## rock-salt CdS(001) slab [Fm-3m], d$_{slab}$ = 10.8 Å
PBE results
electron affinity: 4.74 eV
measured: CdS (P63mc): electron affinity 4.5 eV (n-type)

## ordered Sn$_{0.25}$Si$_{0.25}$Ge$_{0.5}$(11-20) slab [R3m], 8.2 Å film with H-terminated surfaces
WC results
electron affinity: 3.48 eV

## α-VNaO$_3$(001) slab, d$_{slab}$ = 5.6 Å
LDA results
electron affinity: 4.44 eV

## diaspore-type HGaO$_2$(010) slab, d$_{slab}$ = 7.4 Å
PBEsol results
electron affinity: 4.13 eV